Computed values

DFT (r2SCAN) gives orthorhombic PbSn3Fe2 (space group Fmm2) (remark: doubtful) a mixing energy relative to FeSn2 and FePb2 in the I4/mcm structure of 25.16 meV per atom.
mBEEF predicts that orthorhombic PbSnFe (space group Ima2) (remark: doubtful: it includes the strain energy of another functional's geometry) has a mixing energy relative to FeSn2 and FePb2 in the I4/mcm structure of 29.72 meV per atom.